Crystal; System; Theory; Distance from the Bi atom to its nearest neighbour, F (charge +3) [Å]; Displacement of the Bi atom from the lattice site (charge +3) [Å]; Distance from the Bi atom to its nearest neighbour, F (charge +2) [Å]; Displacement of the Bi atom from the lattice site (charge +2) [Å]; Distance from the Bi atom to its nearest neighbour, F (charge +1) [Å]; Displacement of the Bi atom from the lattice site (charge +1) [Å]
sellaite (F2Mg); Bi-for-Mg substitution; HSE06; 1.98; 0.00; 2.10; 0.03; 2.18; 0.16